Computed values

compound, symmetry, case, method, remark, result, measured
trigonal In2GaTeSe2, P3m1, under uniaxial strain of +1.6% in the [11-20] direction, r2SCAN+D3(BJ), -, cell volume per atom 30.0 Å³/atom, -
HfSn3SSe7, P3m1, -, rVV10, -, orientationally averaged effective hole mass (harmonic average) 0.561 m0; Hill-averaged shear modulus GH 18.52 GPa; Young's modulus E in the Hill approximation 47.16 GPa; elastic stiffness c11 100.0 GPa; elastic stiffness c12 27.41 GPa, -
In7P2As3Sb2, R3m, -0.75% uniaxial strain along [1-100], TM, -, theoretical Eg 0.00 eV, -
trigonal HfPt4Se9Te, P3m1, -, GFN1-xTB (tight binding), doubtful: it relaxed to a cell whose proportions differ from the given one's by over 8%, lowest optical-branch frequency at the BZ center (negative for an imaginary mode) -119.9 cm^-1, -
rhombohedral V-Mo-Sn compound V3Mo3Sn2, R32, -, LDA, -, cell volume per atom 15.1 Å³/atom, -
monoclinic Cs2K2GaI5 (cesium potassium gallium iodide), C2, -, AM05, doubtful: it includes the strain energy of another functional's geometry, excess enthalpy over a mechanical mixture of I4 K4GaI5 and I4 Cs4GaI5 10.79 meV atom⁻¹, -
trigonal PbCdSSe, P3m1, -, GGA-PBEsol, -, orientationally averaged effective hole mass (harmonic average) 0.703 m0; Hill-averaged shear modulus GH 16.32 GPa; Young's modulus E in the Hill approximation 44.06 GPa; elastic stiffness c11 75.77 GPa; elastic stiffness c12 34.22 GPa, -
orthorhombic zinc selenide, Cmc21, -, LDA, -, theoretical Eg 1.25 eV, "ZnSe (phase not stated): band gap 2.78 eV (105 K, E0 gap, from fit to two-LO-phonon resonance, agrees with luminescence, resonance Raman scattering)"